Simulation summary

When nickel at the palladium position in a sheet of FePd2O6 (1 out of 8) is calculated with DFT-LDA, the vacuum work function is 7.32 eV.
When the (11-20) surface of Zr4SiC2P [P-6m2] (5.0 Å film) is calculated with r2SCAN+SOC, the vacuum work function is 3.39 eV.